Simulation summary

Q: What does r2SCAN+rVV10 give for BeCd4Te5 (R3m)?
A: The net magnetization is 0.00 Bohr magnetons per atom.

Q: What does r²SCAN give for HgBeGe2As4 (I-4)?
A: The net magnetization is 0.00 Bohr magnetons per atom.

Q: What does r²SCAN give for Sn16Cu47Ir (Cm)?
A: The net magnetization is 0.00 Bohr magnetons per atom.

Task: estimate the r2SCAN+rVV10 result for Y2ZrPd3Al3 (Amm2).
Answer: net magnetization 0.00 Bohr magnetons per atom

Task: estimate the HSE06+D3 result for Cd2SbBr (I-42d).
Answer: net magnetization 0.00 Bohr magnetons per atom

Task: estimate the r2SCANh result for stephanite (Ag5SbS4).
Answer: net magnetization 0.00 Bohr magnetons per atom

Task: estimate the r2SCAN+rVV10 result for BiIn2Ba (Cmcm).
Answer: net magnetization 0.00 Bohr magnetons per atom

Task: estimate the r²SCAN result for CuAg2PO4 (P1).
Answer: net magnetization 0.00 Bohr magnetons per atom

Q: What does r²SCAN give for Ga8FeSc2 (P4/mmm)?
A: The net magnetization is 0.00 Bohr magnetons per atom.

Task: estimate the r²SCAN result for Bi4Sr10O3 (I4/mmm).
Answer: net magnetization 0.00 Bohr magnetons per atom

Q: What does r2SCAN+rVV10 give for GaBe7Cd24Se32 (P-43m) (remark: the magnetic order is undecided)?
A: The net magnetization is 0.01 Bohr magnetons per atom.

Task: estimate the r²SCAN result for Ta16Sc15LaO64 (C2).
Answer: net magnetization 0.00 Bohr magnetons per atom

Q: What does r2SCAN+rVV10 give for Al7SbSi16O48 (P1)?
A: The net magnetization is 0.00 Bohr magnetons per atom.

Q: What does r2SCAN+rVV10 give for Y5Te7 (C2/m)?
A: The net magnetization is 0.00 Bohr magnetons per atom.

Task: estimate the HSE06 result for AuBiO2 (Cmcm).
Answer: net magnetization 0.00 Bohr magnetons per atom

Task: estimate the r2SCAN+rVV10 result for Cd3(AsO4)2 (cadmium arsenate) (P21/c).
Answer: net magnetization 0.00 Bohr magnetons per atom

Q: What does r2SCAN+rVV10 give for CdZn2Se3 (Cmc21)?
A: The net magnetization is 0.00 Bohr magnetons per atom.

Task: estimate the r2SCAN+rVV10 result for La2MgSb4 (P-4m2).
Answer: net magnetization 0.00 Bohr magnetons per atom

Task: estimate the LDA result for Zr2NiGe2 (C2/m).
Answer: net magnetization 0.00 Bohr magnetons per atom

Q: What does r2SCAN+rVV10 give for Ag3SeF2 (P21/c)?
A: The net magnetization is 0.00 Bohr magnetons per atom.

Q: What does r2SCAN+rVV10 give for Sn3AuSe2 (P-3m1)?
A: The net magnetization is 0.00 Bohr magnetons per atom.

Q: What does r²SCAN give for Al4Co3 (R-3m) (remark: the magnetic order is undecided)?
A: The net magnetization is 0.16 Bohr magnetons per atom.

Task: estimate the r²SCAN result for LiGe2P3 (Cmc21).
Answer: net magnetization 0.00 Bohr magnetons per atom

Task: estimate the r²SCAN result for Th5GeSe4 (I4/m).
Answer: net magnetization 0.00 Bohr magnetons per atom